DFT results

[DFT-PBEsol] NbGaF6, (001) film, about 13 Å thick (on the ordered crystal's own axes): ionization energy = 7.32 eV
[PBE0@PBE] InGa2TeSe2 (Cm), sheet, 1 layer (remark: doubtful): ionization energy = 6.00 eV
[TASK] Cd2ZnSeTe2 (I-4m2), (100) surface, 8.8 Å film: ionization energy = 5.57 eV
[HSE06+D3] NbSeSI2 (P-1), sheet, 2 layers: ionization energy = 5.78 eV
[DFT (LDA)] CdAs2(110) slab (Pna21, orthorhombic), 9.9 Å film: ionization energy = 4.79 eV
[N12-SX] Sn3SeTe2(11-20) slab (P-3m1, trigonal), 4.4 Å film: ionization energy = 4.83 eV
[DFT-HSE06] VPtSe4, P substituting for Se (site 3 of 4) in a sheet, 12.5% P: ionization energy = 5.44 eV